Formula	Symmetry	Theory	Result
Na3UI2Cl6	C2/m	r²SCAN+U shifted to the HSE06 gap	refractive index at 589 nm (at 43° from a) 1.24; refractive index at 589 nm (along b) 2.07; refractive index at 589 nm (at 41° from c) 2.33
Cs₃InBi₂	No. 72	r²SCAN shifted to the HSE06 gap with spin–orbit coupling	refractive index at 589 nm (along a) 3.21; refractive index at 589 nm (along b) 2.75; refractive index at 589 nm (along c) 3.17
Rb3TlBr4	I4/mmm	r²SCAN shifted to the HSE06 gap with spin–orbit coupling	refractive index at 589 nm (across c) 1.83; refractive index at 589 nm (along c) 1.80
In₃Al₂F₉	No. 167	r²SCAN shifted to the HSE06 gap	refractive index at 589 nm (across c) 1.82; refractive index at 589 nm (along c) 1.80
Na₃Bi₂PuS₆	No. 12	r²SCAN shifted to the HSE06 gap	refractive index at 589 nm (perpendicular to the ab plane) 2.39; refractive index at 589 nm (at 37° from b) 2.58; refractive index at 589 nm (at 37° from a) 2.59
Sm₂Hf₂O₅S₂	No. 139	r²SCAN shifted to the HSE06 gap	refractive index at 589 nm (across c) 2.26; refractive index at 589 nm (along c) 2.25
LaAsS	Pnma	r²SCAN shifted to the HSE06 gap	refractive index at 589 nm (along a) 4.44; refractive index at 589 nm (along b) 5.11; refractive index at 589 nm (along c) 2.93
BPS4	I222	r²SCAN+rVV10 shifted to the HSE06 gap	refractive index at 589 nm (along a) 2.48; refractive index at 589 nm (along b) 2.12; refractive index at 589 nm (along c) 2.11
NaCaLaF6	P3	r²SCAN shifted to the HSE06 gap	refractive index at 589 nm (across c) 1.50; refractive index at 589 nm (along c) 1.51
C₇H₅CuN₄S	No. 14	r²SCAN+rVV10 shifted to the HSE06 gap	refractive index at 589 nm (nearly perpendicular to the ab plane) 1.84; refractive index at 589 nm (along b) 2.19; refractive index at 589 nm (at 6° from a) 2.23
Rh3TlSnS2	R-3m	r²SCAN shifted to the HSE06 gap	refractive index at 589 nm (across c) 2.62; refractive index at 589 nm (along c) 3.65
NaCaAlCl₆	No. 149	r²SCAN+rVV10 shifted to the HSE06 gap	refractive index at 589 nm (across c) 1.72; refractive index at 589 nm (along c) 1.69
YAuOS	No. 17	r²SCAN shifted to the HSE06 gap	refractive index at 589 nm (along a) 2.44; refractive index at 589 nm (along b) 2.46; refractive index at 589 nm (along c) 2.43
Ac₂FeNpO₈	No. 2	r²SCAN+U shifted to the HSE06 gap	refractive index at 589 nm (at 37° from a) 2.17; refractive index at 589 nm (at 42° from c) 2.42; refractive index at 589 nm (at 52° from c) 2.44
FeV₂O₆	No. 15	r²SCAN+U shifted to the HSE06 gap	refractive index at 589 nm (at 20° from c) 2.23; refractive index at 589 nm (along b) 2.40; refractive index at 589 nm (at 40° from a) 2.32
CuCdPdO₄	No. 74	r²SCAN shifted to the HSE06 gap	refractive index at 589 nm (along a) 2.67; refractive index at 589 nm (along b) 2.79; refractive index at 589 nm (along c) 2.73